Computed values

B at the (10$\bar{1}$2)[1$\bar{2}$10] symmetric tilt grain boundary of hcp Ru, one solute per 0.69 nm² of boundary area; RPBE (remark: the same calculation in r2SCAN missed its lab check); segregation energy from an interstitial site in bulk Ru (negative if bound) (most stable site) -0.86 eV